DFT results

MACE-MPA-0 (machine-learned potential) predicts that Ru3Zr3Ge2Si (P-62m) has a formation enthalpy of -0.87 eV per atom.
r²SCAN+D3(BJ)-ATM gives Al3Ga2Sb5 (I-4m2) a theoretical largest energy gap near the Fermi level of 1.166 eV and a theoretical energy of the lowest unoccupied state relative to the highest occupied state of 1.166 eV.